Calculated properties

crystal & space group & theory & result \\
\hline
AgMgScI$_{6}$ & R3 & r2SCAN+rVV10 & volume 34.8 Å³ per atom \\
Na2CuP & Cmcm & HSE06 & computed least direct gap 1.47 eV \\